With revPBE, we obtain for AuAlSe2 [P3m1] (remark: doubtful) a mean Fermi velocity ⟨v_F⟩ of 3.308 10⁵ m/s.

Calculations on 4H hexagonal Ag (applied [0001]–[11-20] shear of +4.5%) with DFT-PBE yield a mean Fermi velocity ⟨v_F⟩ of 13.07 10⁵ m/s, a strain energy of 2.083 meV/atom and a stress in shear of 0.882 GPa.

Calculations on CsCl-type AlIr with DFT-PBEsol yield a mean Fermi velocity ⟨v_F⟩ of 4.584 10⁵ m/s, an arithmetic mean of the Voigt and Reuss shear moduli of 100.3 GPa, a VRH Young's modulus of 265.5 GPa, an elastic stiffness coefficient c11 of 331.5 GPa, an elastic stiffness coefficient c12 of 208.6 GPa and an elastic stiffness coefficient c44 of 139.4 GPa.

Calculations on Ni3Si [Pm-3m] with AM05 yield a mean Fermi velocity ⟨v_F⟩ of 1.655 10⁵ m/s.